Simulation summary

LAK ΔSCF on r2SCAN geometries run on amorphous In-Ga-Zn oxide (In:Ga:Zn = 3:1:2), Ga atom (with a share of the trapped electrons; neighbours O at 1.85, 1.88 and 1.91 Å; nearest metal Zn at 2.72 Å; 1.71 Å from the defect) at an O vacancy (charge 0; the missing O was bonded to 1 In, 1 Ga and 2 Zn; nearest metals Ga at 1.7 Å, Zn at 1.8 Å, Zn at 1.9 Å, In at 2.6 Å and Ga at 3.3 Å) (remark: not checked against measurements; a learned potential made the glass) finished: ΔEB(Ga 2p) with respect to the pristine-film Ga average = -0.14 eV